Simulation summary

Compound  System  Method  Shortest adsorbate–surface N–Pt distance [Å]
adsorbed N atom on the bare (111) surface of platinum  coverage of 0.94 nm⁻²  rev-vdW-DF2  1.94